DFT results

When YTaCl8 [P2, no. 3] is calculated with PBE+D3(BJ), the volume is 28 Å3/atom.

We ran PET-OMat-S (machine-learned potential) on In2GaAl3As6 [C2/m, no. 12] and found that its volume is 21 Å3/atom.

When Hg2Zn2Se2TeS [R3m, no. 160] is calculated with Stillinger-Weber (force field), the volume is 26 Å3/atom.

We ran PET-OMAD-S (machine-learned potential) on MoP2 [C2/m, no. 12] and found that its volume is 14 Å3/atom.